DFT results

* clean Ta(110) surface, surface Ta atom (bonded to H and 10 Ta, and to Si of the adsorbate; level with the adsorbate-free surface's top heavy atom) beside reacted SiHCl3 (split into ClSi (on Ta), H (on Ta) and 2 × Cl (on Ta)), 0.81 nm⁻² coverage: RPBE ΔSCF on r2SCAN+rVV10 geometries (remark: its lab check passed, but had no case like this; other products may be lower) core-level Ta 4f7/2 binding energy (from the Fermi level, calibrated to one measured line) 21.79 eV, core-level Ta 4f7/2 binding-energy shift (relative to the substrate's own line) 0.22 eV
* distorted cubic TaN(100) without adsorbates, surface Ta atom (bonded to H and 5 N; 0.6 Å below the adsorbate-free surface's top heavy atom; one of 3 alike) beside intact adsorbed SiH3(NiPr2), 0.65 nm⁻² coverage: PBEsol ΔSCF on r2SCAN+rVV10 geometries (remark: its lab check passed, but had no case like this; the thin slab distorts; the surface is metastable, as it has a lower form; the slab is probably too thin, so it may be 0.4 eV off; its calibration, in a metal, may not carry over; at best metastable, as a reacted form is lower) core-level Ta 4f7/2 binding energy (from the Fermi level, calibrated to one measured line) 23.58 eV